r²SCAN shifted to the HSE06 gap gives monoclinic Ra2EuBiO6 (radium europium bismuth oxide) (#12) a RI (long-wavelength limit) of 1.98, an electronic part of the relative permittivity (εel) of 3.92, a refractive index at a wavelength of 589 nm of 2.02, a long-wavelength Δn of 0.019, a birefringence value (Δn) at λ = 589 nm of 0.029 and an Abbe number Vd of 28.
DFT-r2SCAN predicts that Ta3NbFe8 (R3m) has a Ta 5d partial density of states at the Fermi level per eV per Ta atom of 1.44, a Nb 4d partial density of states at the Fermi level per eV per Nb atom of 1.79 and a Fe 3d partial density of states at the Fermi level per eV per Fe atom of 0.61.